crystal  case  functional  remark  infrared intensity (per cell, field normal to the surface) [km/mol]
α-cristobalite SiO2(101) with 4.9 single silanols per nm²  band of the O-H stretch of OH bonded to Hf and Si (one mode per cell) at the reacting site after the step Hf-O-H* + SiMe3(NMe2) → Hf-O-SiMe3* + HNMe2 (earlier: HfCl4 binds at O-H and loses Cl as HCl, then H2O replaces the grafted group's Cl with OH, releasing HCl (three times)), 1.6 nm² cell  r2SCAN+rVV10  not checked against measurements; the product may have lower forms  11